Simulation summary

With r2SCAN meta-GGA, we obtain for an O atom (bonded to 1 In and 3 Zn; 3.04 Å from the defect) at an O vacancy with one H 2.7 Å away (charge -1; as H on metal; the missing O was bonded to 4 Zn; the metals nearest to the vacant site are Zn at 1.6 Å, Zn at 1.7 Å, Zn at 1.7 Å, Zn at 2.8 Å and Zn at 3.1 Å) in amorphous indium-zinc oxide (1:5 In:Zn) (remark: such values missed their lab check; a learned potential made the glass; metals trap two of the electrons, and in HSE06 such forms are almost never as stable as charge +1) a quadrupole coupling C_Q of ¹⁷O of 2.63 MHz and a field-gradient asymmetry η of 0.55.

Calculations on Be diffusion via vacancies in NiAl (Pm3̄m) (on Ni's site, paired with a vacancy of Ni) with RPBE on r²SCAN geometries (remark: not checked against measurements; an upper bound; activation energies built on it missed their lab check) yield a migration barrier (in all three dimensions) of 2.18 eV and a top of the highest hop in which the guest moves (above the lowest guest-vacancy pair) of 1.13 eV.

With HSE06-D3(BJ) on r²SCAN+rVV10 geometries, we obtain for a bilayer of HfSSe (S-Hf-Se from the bottom) on HfSe2 in AbC AbC stacking (sites lettered from the bottom, anions in capitals, strained to a common lattice) (remark: not checked against measurements) an electrostatic potential step (vacuum above minus below) of -33.0 mV.

Calculations on In on Ti's site in amorphous TiB2 (mean over sites) with r2SCAN meta-GGA (remark: a learned potential made the glass) yield a Bader charge of In of 0.64 e, a Bader volume of In of 15.1 Å³, a magnetic moment of In of 0 μB and a distance from In to its nearest atom of 2.38 Å.

Calculations on interstitially incorporated Zr in amorphous Ni₅₀Zr₅₀ (relaxed from the largest voids, mean over sites) with PBEsol on r²SCAN geometries (remark: the same calculation in r2SCAN missed its lab check; a learned potential made the glass; single hops understate the barrier to diffusion) yield a barrier of the easiest single hop of 1.16 eV.

Calculations on polar orthorhombic (Pca21) HfO₂ with Sc on 12.5% of the cation sites and W on 6.25% of the cation sites (stress-free, one quasi-random Hf26Sc4W2O64 cell, uniform polarization reversal with the polar and spacer layers swapping roles) with r²SCAN+rVV10 (remark: another path to the same state is lower) yield a volume per cation site (at the transition state) of 34.97 Å³ and a calculated band gap (at the transition state) of 3.17 eV.

With HSE06 hybrid DFT, we obtain for a Sc–vacancy defect pair (Sc(Hf)–V(O)) in m-HfO₂ (charge +2, spin 1/2, on the O site with 3 Hf at a mean 2.08 Å, about C1 symmetry, nucleus: Hf with 6 O at 2.02 to 2.22 Å, 3.61 Å from the atom with the most spin) a net spin on the atom (in its Voronoi cell) of -0.001 electrons and a net d spin on the atom (in its PAW sphere) of -0.001 electrons.

With harmonic transition-state theory on RPBE//rev-vdW-DF2, we obtain for SiH₄(a) → SiH₃(a) + H(a) on Si-terminated Mo₃Si(110) predosed to a coverage of 6.7 I atoms/nm² (1.35 nm² cell) (remark: an adsorbed state may be short-lived; the layer rearranges into a higher form than its reference, and a lower one may exist) a log10 of the forward rate constant in s⁻¹ (200 °C) of -4.9, a log10 of the forward rate constant in s⁻¹ (300 °C) of -2.3 and a log10 of the forward rate constant in s⁻¹ (400 °C) of -0.4.

Calculations on Zr(cyclo[C(CH2)CHCHCHCH])(CH3O)(MeCp)(CH3) adsorbed on Al-terminated D023-ZrAl3(110) with optB88-vdW//rev-vdW-DF2 (remark: the same calculation in rev-vdW-DF2 missed its lab check) yield a formation energy (against Zr(s), CH4(g), H2O(g) and H2(g)) of 9.70 eV.

Calculations on Ge on Al's site in alpha-Al2O3 (R-3c) (net spin 0 μB at charge -1 and 1 μB at charge -2) with HISS + one-dimensional multiphonon theory with HSE06 coupling (remark: one charge is never the lowest (negative U); other routes probably dominate; such values missed their lab check badly, and real capture can be far faster) yield a direct multiphonon capture cross-section at 300 K (electron capture at charge -1) of 1.5e-21 cm².

Calculations on the oxidative addition Ru(CO)₃(g) + H₂S(g) → RuH(SH)(CO)₃(g) with ωB97X-D3(BJ) yield a Hirshfeld charge on the Ru in the product of 0.22 e.

Calculations on the reaction O-Mg(C5H5)* + H2 → O-MgH* + CpH (co-reactant's ligand exchange; following O-H* + MgCp2 → O-Mg(C5H5)* + CpH; the grafted Mg is bonded to one O and one OH of the surface) on α-cristobalite SiO2(101) with 4.9 single silanols per nm² (1.63 nm² cell) with r²SCAN+rVV10 (remark: this method missed its lab check on barriers) yield an activation barrier (from the adsorbed state) of 1.15 eV, a transition-state energy (relative to the separated reactants) of 1.07 eV, a reverse barrier (from the adsorbed products) of 0.39 eV and an overall barrier (largest rise from any state to a later one, desorption included) of 1.45 eV.

Calculations on an N atom (in F2N; bonded to 2 F, and to Pd of the surface) of reacted NF3 (split into F2N (on Pd) and F (on Pd)) on uncovered (111) face of palladium (coverage 0.95 per nm²) with PBEsol ΔSCF on r²SCAN+rVV10 geometries (remark: its lab check passed, but had no case like this; other products may be lower) yield a core-level N 1s binding energy (from the Fermi level, calibrated to one measured line) of 400.83 eV.

Calculations on a B–N defect pair (B(Ga)–Nᵢ) in hexagonal GaN (charge +3, Cs symmetry, local vibrational mode: the 9th highest of 13, mostly of atoms other than the defect's N and B, in a phonon gap) with r2SCAN meta-GGA yield a share of the mode's kinetic energy (on an N 1.32 Å from the defect's N, the higher in share of 2 such) of 0.30, a share of the mode's kinetic energy (on an N 1.32 Å from the defect's N, the lower in share of 2 such) of 0.30, a share of the mode's kinetic energy (on an N 1.45 Å from the defect's B) of 0.23 and a share of the mode's kinetic energy (on the defect's N) of 0.06.

With r²SCAN with a full core hole, we obtain for the mean spectrum of 8 random O atoms in amorphous In-Ga oxide (In:Ga = 1:5) (defect-free, quenched sample 8, 1 eV broadening, energy scale calibrated to ZnO's measured peak) (remark: not checked against measurements; a learned potential made the glass) a peak cross-section of the O K-edge absorption (the only peak) of 1.10 Mb.

Calculations on an O atom (bonded to 3 Ga and 1 Zn; to 3 Ga without the defect; 3.24 Å from the defect) at an O vacancy (charge 0; the missing O was bonded to 1 In and 2 Ga; nearest metals Ga at 1.6 Å, In at 1.9 Å, Ga at 2.4 Å, Zn at 2.8 Å and In at 3.6 Å) in amorphous In-Ga-Zn oxide (In:Ga:Zn = 1:2:1) with r2SCAN meta-GGA (remark: not checked against measurements; a learned potential made the glass; with the core hole its sign may differ) yield an initial-state O 1s binding-energy shift (relative to its element's mean in the defect-free film) of -0.13 eV and an initial-state O 1s binding-energy shift (relative to the same atom without the defect) of -0.23 eV.

Calculations on anatase TiO₂ (I41/amd) with Si/(Si+Ti) = 1.56% (4.6×10²⁰ cm⁻³) (periodic array of neutral dopants, at the undoped r2SCAN lattice, no spin-orbit coupling) with TASK on r²SCAN geometries (remark: not checked against measurements) yield a band velocity relative to the undoped band's (corrected for the array's band folding, conduction band, at the level that one electron per dopant would reach) of 0.98, a spectral weight kept by the unfolded band (conduction band, at the level that one electron per dopant would reach) of 97 %, a share of the band on Si (conduction band, at the level that one electron per dopant would reach) of 0.0 % and a share of the band on the replaced atom before doping (conduction band, at the level that one electron per dopant would reach) of 1.5 %.

Calculations on BuSH adsorbed on bare monoclinic ZrO2(-111) (coverage 0.75 per nm², intact) with HSE06-D3//r²SCAN+rVV10 (remark: not checked against measurements; at best metastable, as a reacted form is lower in r2SCAN+rVV10) yield an adsorption energy (negative if bound) of -1.40 eV.

With HISS, we obtain for a vacancy on the As sublattice (V(As)) in zinc-blende AlAs (F4̄3m) (net spin 0 μB at charge +1 and 1 μB at charge 0) (remark: one charge is never the lowest (negative U); such values missed their lab check) a vertical emission energy if radiative (electron capture at charge +1) of 0.20 eV, a vertical photoionization energy (electron release from charge 0) of 1.35 eV, a vertical emission energy if radiative (hole capture at charge 0) of 1.02 eV and a vertical photoionization energy (hole release from charge +1) of 2.17 eV.

Calculations on the product adduct of the vapor-phase abstraction step VCl₄ + CH₃ → VCl₃ + CH₃Cl (triplet) with PBE0-D3(BJ)//ωB97X-D3(BJ) (remark: not checked against measurements) yield an enthalpy at 298 K relative to the separated reactants of -150.2 kJ/mol.

Calculations on the ligand transfer F* + In(CH3)3 → CH3* + InF(CH3)2, which hands CH3 to a top Al atom (originally bonded to 4 F and 2 O) on amorphous AlOF (1.39 nm² cell) with rev-vdW-DF2//r²SCAN+rVV10 (remark: not checked against measurements; one site of one small amorphous model; the starting site has a lower form) yield an energy of the most strongly bound state found (relative to the separated reactants) of -1.84 eV and a reaction energy (from the most strongly bound state found to the separated products) of 2.79 eV.

Calculations on P substituting for Mo at the coincidence interface of tetragonal MoSi2(110) with Ru(0001) (one solute atom per 1.24 nm², matched at 7:19 surface cells, rotated by 4.2°, Ru strained by 1.6% and 1.3%) with RPBE (remark: the same calculation in r2SCAN missed its lab check; an idealized interface, with no sites tried inside the Ru; the conductor would break within itself first) yield a Rice-Wang change in the work of separation per solute atom (negative if embrittling) (solute on the Ru fracture surface) of -2.70 eV.

With r²SCAN + harmonic transition-state theory, we obtain for a germanium dangling bond with two Si back-bonds and one Ge back-bond near the SiO₂/Si₀.₅Ge₀.₅(001) interface, Si₀.₅Ge₀.₅ relaxed (0.5 Å into the Si0.5Ge0.5 from interface 2, total charge +1, reaction: Ge-H + H in a bond of the channel → bare Ge + H2) (remark: one path at one site in one model; the reactants have a lower arrangement; only H's modes are counted; no tunnelling; the same calculation in HSE06 missed its lab check) a kinetic isotope effect on the forward rate, hydrogen over deuterium (at 125 °C) of 2.7 and a kinetic isotope effect on the forward rate, hydrogen over deuterium (at 400 °C) of 1.9.

Calculations on wurtzite GaN with Zn on 8.33% of the cation sites and Hf on 8.33% of the cation sites ((0001) film at +2% biaxial strain, one quasi-random Ga40Zn4Hf4N48 cell, lowest unconstrained path found for polarization reversal in 48 formula units) with DFT-LDA (remark: not checked against measurements; a harder search found a lower structure) yield a switching barrier of 99.6 meV per formula unit.

With HSE06-D3(BJ)//r²SCAN+rVV10, we obtain for the reaction O-H* + Ta(NMe2)5 → O-Ta(NMe2)4* + HNMe2 (first ligand exchange) on hydroxylated β-Ga₂O₃(010) with 5.8 terminal and 5.8 bridging OH/nm² (1.37 nm² cell) (remark: not checked against measurements; other bonds change too) a reaction energy (from the separated reactants to the separated products) of -0.82 eV, a reaction energy (from the separated reactants to the adsorbed products, before desorption) of -1.27 eV and a desorption energy of the gaseous product of 0.45 eV.

With DD-PBE0 on HSE06 geometries, we obtain for Hf on Mg's site in MgO (Fm-3m) (charge 0, spin 1, about C2h symmetry, nucleus: Mg with 6 O at 2.07 to 2.11 Å, 3.05 Å from the atom with the most spin, mean of 2 alike) (remark: the sign means little, as η is near 1) a quadrupole coupling eQVzz/h of ²⁵Mg of -2.40 MHz.

Calculations on an ordered monolayer of the phosphonic acid C8H19O3P (R-PO(OH)2 → RPO3H* + H*, R = octyl, H* on a surface anion) on bare tetragonal SrTiO3(001), TiO2-ended with BEEF-vdW on rev-vdW-DF2 geometries (remark: not checked against measurements; a small difference, which magnifies errors; at one density or more, a proton has passed between the heads, so the equation gives their average form) yield a reaction energy per added molecule (on going from 3.30 to 4.95 per nm², negative if favourable) of -0.8 eV.

With r²SCAN+rVV10, we obtain for a shorted capacitor of wurtzite Al0.75Y0.25N (0001) between Hf(0001) electrodes (8 cation planes thick, ordered alloy with zigzag chains of the rarer cation, hcp Hf strained to fit the film, single domain, planes counted from the interface that the polarization points away from) (remark: not checked against measurements; the electrode is strained by up to 5.0%; an interface reacted) a mean cation Bader charge in cation plane 7 of 2.25 e and a mean cation Bader charge in cation plane 8 of 1.10 e.

With LAK with a full core hole on r²SCAN geometries, we obtain for an O atom (neighbours Ga at 2.13 Å (which has 6 O), In at 2.14 Å (6 O), In at 2.18 Å (7 O), In at 2.23 Å (6 O)) in amorphous indium-gallium oxide (2:1 In:Ga) (defect-free, quenched sample 2, 1 eV broadening, energy scale calibrated to ZnO's measured peak) (remark: such values missed their lab check; a learned potential made the glass) an onset of the O K-edge absorption (where the cross-section reaches 0.25 Mb) of 531.73 eV, a centroid of the O K-edge absorption (over 528 to 548 eV) of 538.39 eV, a peak energy of the O K-edge absorption (1st of 3 peaks) of 533.5 eV, a peak energy of the O K-edge absorption (2nd of 3 peaks) of 538.6 eV and a peak energy of the O K-edge absorption (3rd of 3 peaks) of 540.2 eV.

Calculations on Ag in place of one Ti atom in the top plane of the Si/Ti-terminated C54-TiSi2(131) surface (axes a < b < c) with r²SCAN+rVV10 on rescaled rev-vdW-DF2 geometries (remark: the same calculation in rev-vdW-DF2 missed its lab check on pure metals) yield a substitution energy (Ag taken from solid Ag, Ti returned to solid Ti) of 1.19 eV and a segregation energy (from the like site 4.6 Å deep, negative if this site is favored) of -2.09 eV.

Calculations on C_O near the a-Al₂O₃/a-InGaZnO₄ interface (6.3 Å into the amorphous InGaZnO4 from interface 2) with HSE06 hybrid DFT (remark: one site in one model; shallow levels aren't counted; includes a wider rearrangement of the stack; a lower state of another sort isn't counted) yield a stable charge across the gap of amorphous InGaZnO4 of 6 e.

With r2SCAN meta-GGA, we obtain for a Zn atom (bonded to 4 O; 2.86 Å from the defect) at interstitial H (charge +1; as a hydroxyl; nearest metals Zn at 2.5 Å, Zn at 2.5 Å, In at 2.6 Å, Zn at 2.9 Å and Zn at 2.9 Å) in amorphous indium-zinc oxide (1:1 In:Zn) (remark: not checked against measurements; a learned potential made the glass; without the cell's charged background, about 0.2 eV higher per unit of positive charge; with the core hole its sign may differ) an initial-state Zn 1s binding-energy shift (relative to its element's mean in the defect-free film) of 0.24 eV and an initial-state Zn 1s binding-energy shift (relative to the same atom without the defect) of 0.19 eV.